* film of SrTi on a-ZrO$_{2}$: r²SCAN (remark: a learned potential made the glass) work function of the separated electrode 2.836 eV, ideal work of separation with unrelaxed surfaces 3.383 J m⁻²
* interfacial oxygen interstitial in the CoSi$_{2}$(001)/Si$_{0.5}$Ge$_{0.5}$(001) contact, areal density 1.62 × 10¹⁴ cm⁻²: r²SCAN (remark: the contact is strongly strained; an idealized interface; this method failed its lab check) E(interstitial in Si$_{0.5}$Ge$_{0.5}$ bulk) − E(main interface site) 0.11 eV, interfacial interstitial energy relative to the main interface site 0.00 eV, E(Co site, bulk CoSi$_{2}$) − E(main interface site) 1.31 eV, E(interstitial in CoSi$_{2}$ bulk) − E(main interface site) 1.35 eV
* Ge_Si at the NiSi(101)/Si(111) interface, areal density 1.95 × 10¹⁴ cm⁻²: HSE (remark: an idealized interface; the same calculation in r2SCAN failed its lab check) total energy with the impurity replacing Si in the interior of Si minus that with it at the main interface site 0.04 eV, relative energy (Si site in the 3rd Si atomic layer vs. main interface site) 0.02 eV, substitutional impurity energy in the second atomic plane of silicon, referenced to the principal interface site 0.00 eV, energy difference ΔE for Si-site substitution in the first Si atomic layer, measured from the main interface site 0.00 eV, E(Si site, bulk NiSi) − E(main interface site) 0.40 eV
* interface between Os and diamond(110): r²SCAN with HSE06 band edges (remark: this method failed its lab check) electron Schottky barrier 4.31 eV, hole Schottky barrier 0.98 eV